Computed values

compound & system & functional & remark & result \\
\hline
amorphous InGaZnO4 of low density (4.75 g/cm³) & O atom (bonded to 2 In and 1 Ga; 3.16 Å from the defect) at an O vacancy (charge +2; the missing O was bonded to 1 In, 1 Ga and 1 Zn; nearest metals Zn at 1.9 Å, In at 2.2 Å, Ga at 2.5 Å, Ga at 3.2 Å and Ga at 3.3 Å) & LAK on r2SCAN geometries & such values missed their lab check; a learned potential made the glass & ¹⁷O quadrupolar coupling constant C_Q 5.61 MHz \\
α-cristobalite SiO2(101) with 4.9 single silanols per nm² & Cl atom (in C2H5Cl3Ta; bonded to Ta; accepting an H bond from O; one of 3 alike) of the adsorbed product of the step O-TaCl4* + BEt3 → O-TaEtCl3* + BEt2Cl (earlier: TaCl5 binds at O-H and loses Cl as HCl), coverage 0.61 per nm² & PBEsol ΔSCF on r2SCAN+rVV10 geometries & not checked against measurements; the product may have lower forms & Cl 2p3/2 binding energy minus the mean 2p3/2 binding energy of the inequivalent Cl atoms bonded to Ta in gaseous TaCl$_5$ -1.03 eV \\
O vacancy decorated with 2 F atoms near the amorphous Al$_2$O$_3$/amorphous InGaZn$_4$O$_7$ interface & d$_{int}$ = 0.2 Å (in a-Al$_2$O$_3$, from interface #1) & r2SCAN & one site in one model; a nearby site is lower; a lower state of another sort isn't counted; a lower structure may be missing; not checked against measurements & reaction energy of passivation with F$_2$ as the atomic reservoir, E$_F$ at midgap of amorphous InGaZn$_4$O$_7$ (negative if exothermic) -6.28 eV; passivation energy, 2 HF in and H$_2$ out, exothermic < 0, Fermi level at amorphous InGaZn$_4$O$_7$ mid-gap -0.65 eV \\
near-interfacial V_O in model 2 of an amorphous SiO$_2$/InGaZnO$_4$ bilayer, both layers amorphous & at a depth of 5.2 Å in amorphous InGaZnO$_4$ from interface 1, with 1 Ga, 1 In and 2 Zn nearest neighbors & HSE06 & one site in one model & net spin polarization N↑ − N↓ in charge state +2 0.00 Bohr magnetons; minimum Ga-Zn distance across the vacancy (q = +2) 3.48 Å \\
vacuum-separated Hf$_{0.5}$Zr$_{0.5}$O$_2$ (011) slab containing 8 cation planes and constructed from the non-centrosymmetric orthorhombic structure (space group Pca2_1) & polar axis c, Hf and Zr in alternate planes, with 1 × (O²⁻ added on the positive face and O²⁻ taken off on the negative face) per 37 Å² cell & r2SCAN+rVV10 & not checked against measurements; includes the effect of the field from its faces' net charge; it may have no barrier to the lower form; only metastable & slab energy in excess of the bulk crystal divided by the total area of both surfaces 2.028 J/m^2; ΔE vs. bulk monoclinic (P21/c) 631.8 meV per cation; relative energy (vs. this slab's lowest-energy structure found) 54 meV per cation \\
gas-phase reaction AlCl2(NHEt) → AlHCl2 + HN=CHMe & - & transition-state theory on ωB97M-V//PBE0-D3(BJ) & not checked against measurements; the saddle lies below the separated products & common logarithm of the unimolecular rate coefficient in the high-pressure limit (s⁻¹), 200 °C -3.4; common logarithm of the unimolecular rate coefficient in the high-pressure limit (s⁻¹), 300 °C -0.6; common logarithm of the unimolecular rate coefficient in the high-pressure limit (s⁻¹), 400 °C 1.5 \\
formation of [CF$_3$]⁻ together with rearranged [OCH$_3$]⁺ by electron impact on CF$_3$OCH$_3$(g) & parent molecule: methyl trifluoromethyl ether & CCSD(T)//ωB97X-D3(BJ) & not checked against measurements & thermochemical threshold E$_{th}$(0 K) 9.88 eV \\
gaseous SnF4(AsH3) & name: (arsine)tetrafluorotin & ωB97M-V without VV10//ωB97X-D3(BJ) & - & electric dipole moment 6.16 D \\
hydroxyl-terminated beta-Ga$_2$O$_3$ (010) surface carrying 5.8 OH/nm² at terminal sites and 5.8 OH/nm² at bridging sites & surface O atom (bonded to 2 Ga, and to Hf of the adsorbate; 1.6 Å below the adsorbate-free surface's top heavy atom) beside the adsorbed product of the step O-H* + Hf(NEtMe)4 → O-Hf(NEtMe)3* + HNEtMe, θ = 0.73 nm⁻² & r2SCAN ΔSCF on r2SCAN+rVV10 geometries & its lab check passed, but had no case like this; the product may have lower forms & O 1s core ionization energy (relative to the vacuum level of the surface with no adsorbate, calibrated using one experimental peak) 535.29 eV; XPS chemical shift of O 1s from the substrate component -0.45 eV; initial-state term of ΔE$_B$(O 1s) relative to the substrate line -0.34 eV; ΔBE_final(O 1s) vs. substrate peak -0.11 eV \\
monoclinic ZrO$_2$(-111), hydroxylated (4.5 bridging OH per nm²) & reaction O-H* + Ru(tmm)(CO)3 → O-Ru(CO)3(tmm·H)* (Ru(tmm)(CO)3 = tricarbonyl(trimethylenemethane)ruthenium) at a full inhibitor layer of (dimethylamino)trimethylsilane (bound by SiMe3(NMe2) + H* → SiC3H9* + C2H7N; 3.0 per nm²), simulation cell cross-section 1.33 nm² & rev-vdW-DF2//r2SCAN+rVV10 & not checked against measurements; from a constrained structure, not a true saddle & E$_{TS}$ − E(separated reactants) 3.96 eV; reaction barrier from the adsorbed state 4.35 eV; ΔE$_{TS}$ = E$_{TS}$(with inhibitor) − E$_{TS}$(without inhibitor), best site on each surface 3.57 eV \\
COS adsorbed on hydroxylated anatase TiO2(001), with 4.7 terminal OH per nm² & coverage 0.78 per nm², intact & r2SCAN+rVV10 & the real surface's reconstruction is left out & shortest donor-H-to-acceptor distance in O-H···O hydrogen bonds from the surface 2.09 Å; largest change in sulfur-carbon bond length on adsorption -0.004 Å; largest change in carbon-oxygen bond length on adsorption 0.003 Å \\
reaction of [TaF$_5$(OH)]⁻ with HF in water to give [TaF$_6$]⁻ and H$_2$O & - & ωB97M-V/SMD//B3LYP-D4 with no outer waters & not checked against measurements, and ωB97M-V/SMD's mean absolute error on binding constants is 8.1 log units & log10 equilibrium constant (25 °C) 7.5; standard molar Gibbs energy of reaction at 25 °C -42.7 kJ/mol \\
dissociation step *CNH$_2$ → *NH$_2$ + *C on the (0001) facet of Ru & - & harmonic transition-state theory on optB88-vdW//rev-vdW-DF2 & the same calculation in rev-vdW-DF2 missed its lab check on barriers & base-10 logarithm of the forward reaction rate constant in s⁻¹ at 200 °C 0.0; base-10 logarithm of the forward reaction rate constant in s⁻¹ at 300 °C 2.4; base-10 logarithm of the forward reaction rate constant in s⁻¹ at 400 °C 4.1; log10 of the reverse reaction rate per site in s⁻¹ at unit coverages and 300 °C 0.8 \\
H$_2$* + F* -> HF* + H* step on the W(110) slab & - & r2SCAN+rVV10//rev-vdW-DF2 & the same calculation in rev-vdW-DF2 missed its lab check & transition-state energy relative to the separately adsorbed reactants 0.93 eV \\
wurtzite Zn$_{0.67}$Mg$_{0.33}$O doped with Ga (12.5% of cation sites), charge-compensated by cation vacancies (6.25% of cation sites) & stress-free, one Zn$_{23}$Mg$_{16}$Ga$_6$O$_{48}$ SQS, homogeneous ferroelectric reversal along the path through the layered-hexagonal nonpolar reference & r2SCAN+rVV10 & - & volume per cation site at the transition state 22.63 Å³; saddle-point c/a ratio 1.417; calculated energy gap (at the transition state) 1.93 eV \\
[1-10] Σ3 asymmetric tilt GB of face-centered cubic Rh, boundary plane (331)/(5 5 11) & - & r2SCAN + Landauer transport & this method missed its lab check & AR 0.192 fΩ m²; electron reflection coefficient R (mean), (331) side incidence 30.1 %; electron reflection coefficient R (mean), (5 5 11) side incidence 31.4 %; area-normalized Landauer conductance 1.598 ×10¹⁵ S/m² \\